Computed values

crystal; case; theory; remark; hole capture cross-section σp at room temperature via direct multiphonon emission, defect charge q = 0 before capture [cm²]; hole capture cross-section σp at 150 K via direct multiphonon emission, defect charge q = 0 before capture [cm²]; hole capture cross-section σp at 450 K via direct multiphonon emission, defect charge q = 0 before capture [cm²]; Cp (300 K, direct multiphonon capture, defect charge q = 0 before capture) [cm³/s]; activation energy of the hole capture cross section near 300 K for charge state 0 [eV]
sinoite (Si2N2O); Cu replacing Si, total spin moment of 4 μB in the +1 charge state and 3 μB in the 0 charge state; HSE06 + one-dimensional multiphonon theory; such values missed their lab check badly, and real capture can be far faster; 1.6e-15; 2.5e-15; 1.2e-15; 1.3e-08; -0.02